Simulation summary

Formula & Space group & Functional & Remark & Result \\
\hline
Ti₄NbFe & C2/m, monoclinic & r²SCAN & - & volume 15.8 Å³ per atom \\
Mg3Ru2RhSn3 & P-62m & r²SCAN & - & absorption of a small sphere in water (400 to 700 nm) 17 μm²/μm³; absorption of a small sphere in water (700 to 1350 nm) 6.9 μm²/μm³ \\
Rb₂NaHgF₆ & I4/mmm, tetragonal & r²SCAN & - & nearest neighbours (Hg–F) 2.09 Å; nearest neighbours (Na–F) 2.21 Å; nearest neighbours (Rb–F) 3.05 Å \\
C₇H₄Cu₂N₆ & P2₁2₁2₁, orthorhombic & r²SCAN+rVV10 & - & distance to the next valence band 0.00 eV \\
CaLa₂As₂ & P4/mbm, tetragonal & r²SCAN+rVV10 & - & resistivity times mean free path along worst axis 80.1 ×10⁻¹⁶ Ω m² \\
RbCuZrS₃ & Cmcm, orthorhombic & r²SCAN & - & shear modulus 28.8 GPa; Young's modulus 70.8 GPa; Poisson ratio 0.23; density 4.09 g/cm³; hydrostatic bulk modulus 39.9 GPa; universal anisotropy index 1.4 \\
La₆Zn₅In & Cmmm, orthorhombic & r²SCAN & - & plasma frequency 3.26 eV; rms Fermi velocity 3.19 ×10⁵ m/s; resistivity times mean free path 17.2 ×10⁻¹⁶ Ω m²; lowest plasma frequency 3.17 eV; highest plasma frequency 3.41 eV; resistivity times mean free path along best axis 15.0 ×10⁻¹⁶ Ω m² \\
SrY₄In₅ & P4/mmm, tetragonal & r²SCAN & - & electrons per atom (filled shells, Y 4d) 2.1; band centre from the Fermi level (filled shells, Y 4d) -2.06 eV; electrons per atom (filled shells, In 5s) 1.3; band centre from the Fermi level (filled shells, In 5s) -5.76 eV; electrons per atom (filled shells, In 5p) 2.3; band centre from the Fermi level (filled shells, In 5p) -2.06 eV \\
LiRhCl₄ & P2/m, monoclinic & r²SCAN+rVV10 shifted to the HSE06 gap & - & onset of direct absorption at 1 per μm 3.09 eV; computed onset above band gap 0.36 eV; onset of direct absorption at 10 per μm 3.30 eV; direct absorption at 589 nm 0.00 per μm; efficiency of an ideal solar cell 0.5 μm thick by direct absorption 3.1 % \\
Mg₈Ni₂In & C2/m, monoclinic & r²SCAN & - & nearest neighbours (Mg–Ni) 2.62 Å; nearest neighbours (Mg–In) 2.92 Å \\
Ca2NiCuP2 & P-6m2 & r²SCAN & - & plasma frequency 3.73 eV; rms Fermi velocity 5.92 ×10⁵ m/s; resistivity times mean free path 22.9 ×10⁻¹⁶ Ω m²; lowest plasma frequency 0.49 eV; highest plasma frequency 4.56 eV; resistivity times mean free path along best axis 15.6 ×10⁻¹⁶ Ω m² \\
Na₅LiCl₆ & C2/m, monoclinic & HSE & - & computed band gap 6.66 eV \\
Sr₃Zn₃Ga₈ & Immm, orthorhombic & r²SCAN & - & resistivity times mean free path along worst axis 36.2 ×10⁻¹⁶ Ω m² \\
MgRh₂Ge & P4/mmm, tetragonal & r²SCAN & - & interband ε2 (3 eV) 15; interband ε2 (5 eV) 7.0 \\
TaNb₂W & P4/mmm, tetragonal & r²SCAN & - & absorption of a small sphere in water (400 to 700 nm) 13 μm²/μm³; absorption of a small sphere in water (700 to 1350 nm) 5.3 μm²/μm³ \\
CeRhPb & P6̄2m, hexagonal & r²SCAN & - & states at Fermi level with spin-orbit coupling 1.70 per eV per atom \\
LuRhIn₅ & P4/mmm, tetragonal & r²SCAN & - & interband ε2 (3 eV) 14; interband ε2 (5 eV) 6.3 \\
Sc₃RhGa₃Ge₂ & P6̄2m, hexagonal & r²SCAN & metallic, and in good metals electrons carry most of the heat & bulk over shear modulus 1.53; longitudinal sound speed 5.72 km/s; transverse sound speed 3.38 km/s; mean sound speed 3.74 km/s; Debye temperature 432 K; minimum lattice thermal conductivity 1.0 W/(m K) \\
YZrAu₄ & P4/mmm, tetragonal & r²SCAN & - & mean interband ε2 from 800 to 2500 nm 19 \\
Rh₄Sn₃As & Pm, monoclinic & r²SCAN & - & computed band gap with spin-orbit coupling 0.00 eV \\
Cu₆InGa & Pmm2, orthorhombic & r²SCAN & - & states at the Fermi level per eV per atom of its element (Cu 3d) 0.11; states at the Fermi level per eV per atom of its element (In 5s) 0.099; states at the Fermi level per eV per atom of its element (In 5p) 0.48; states at the Fermi level per eV per atom of its element (Ga 4s) 0.10; states at the Fermi level per eV per atom of its element (Ga 4p) 0.47 \\
SrLaCuS₃ & Pnma, orthorhombic & r²SCAN shifted to the HSE06 gap & - & refractive index at long wavelengths 2.52; electronic permittivity 6.33; refractive index at 589 nm 2.76; birefringence at long wavelengths 0.019; birefringence at 589 nm 0.083; onset of direct absorption at 1 per μm 2.23 eV \\
FrYbCl₃ & Pm3̄m, cubic & r²SCAN + SOC & - & r2SCAN gap with the coupling 0.37 eV \\
NaCeF4 & I41/amd & r²SCAN+U & - & site moments (Ce) 0.95 μB \\